First-principles data

compound & space group & system & theory & remark & ¹⁷⁷Hf principal hyperfine coupling constant (smallest in magnitude) [MHz] & ¹⁷⁷Hf HFC principal value A$_{ii}$ (second largest in magnitude) [MHz] & ¹⁷⁷Hf HFC principal value A$_{ii}$ (greatest in magnitude) [MHz] \\
\hline
hafnium oxide (HfO$_2$) & Pca2$_1$, #29 & (La$_\text{Hf}$ + H$_\text{i}$) complex, charge +1, spin 1/2, about C1 symmetry, nucleus: Hf with 7 O at 2.02 to 2.26 Å, 4.02 Å from the atom with the most spin & hybrid DFT (HSE06) & a lower, rearranged state exists; the electron may be partly the host's own; the isotropic part lacks core polarization & 9.67 & 9.99 & 24.4 \\